First-principles data

[transition-state theory on ωB97M-V//PBE0-D3(BJ)] the gas-phase reaction GaH2(OiPr) → GaH3 + Me2CO (remark: not checked against measurements; the saddle lies below the separated products): log10 of the high-pressure rate constant in s⁻¹ (200 °C) = 0.5, log10 of the high-pressure rate constant in s⁻¹ (300 °C) = 2.7, log10 of the high-pressure rate constant in s⁻¹ (400 °C) = 4.2